DFT results

| Compound | Space group | Functional | Result | experimental value |
|---|---|---|---|---|
| KScSiO4 | P6_3 | r2SCAN | hole effective mass (harmonic mean over directions) 2.751 m_e | - |
| zinc-blende indium phosphide | F-43m | r2SCAN | ν_VRH 0.280; Vickers hardness (empirical model) 5.260 GPa; aggregate compressional wave velocity V_P 4.921 km s⁻¹; aggregate shear-wave velocity V_S 2.722 km s⁻¹; θ_D^el 305.8 K | Poisson's ratio 0.369 (zincblende, 300 K, stress and strain within {111} plane; derived from measured elastic constants, ultrasonic wave velocity), Knoop hardness 535 kgf/mm² (zincblende, 300 K), longitudinal speed of sound 5.16 km/s, transverse speed of sound 3.103 km/s (zincblende, 300 K, one of two shear modes), Debye temperature 321 K (zincblende, 0 K) |
| Cu5S3Se2 | R3m | PBE | crystallographic density D_x 5.017 g cm⁻³; ⟨d_NN⟩ 2.272 Å; unit cell dimension a 3.731 Å; unit-cell edge length c 47.11 Å; average distance from the Cu site to its 4 nearest neighbors 2.312 Å | - |
| GaBP2 | P3m1 | revPBE | elastic constant C13 36.87 GPa; elastic constant C33 282.0 GPa; elastic constant C44 61.52 GPa; ν_VRH 0.203; Vickers hardness (empirical model) 11.06 GPa; aggregate compressional wave velocity V_P 7.417 km s⁻¹ | - |